Calculations on CH3O adsorbed on Mo(321) precovered with 10.8 F per nm² (1.11 nm² cell) with rev-vdW-DF2 yield a smallest bond length between O of the adsorbate and Mo of the surface of 2.08 Å, an intramolecular C–H bond length of the adsorbed species of 1.10 Å and an intramolecular C–O bond length of the adsorbed species of 1.46 Å.